amorphous HfO₂ film surface with an areal OH density of 6.7/nm², reaction O-H* + Mo(NtBu)2(NMe2)2 → O-Mo(NtBu)2(NMe2)* + HNMe2 (Mo(NtBu)2(NMe2)2 = bis(tert-butylimido)bis(dimethylamido)molybdenum), 2.39 nm² cell, gas at 10 Pa by transition-state theory on optB88-vdW//r²SCAN+rVV10 (remark: r2SCAN+rVV10 missed its lab check on sticking probabilities; one patch of a glass that a learned potential made) => log10(net TOF / s⁻¹) at 150 °C, without competing reactions 4.2, log10(net TOF / s⁻¹) at 250 °C, without competing reactions 4.1, log10(net TOF / s⁻¹) at 350 °C, without competing reactions 4.0, log10(net TOF / s⁻¹) at 450 °C, without competing reactions 3.6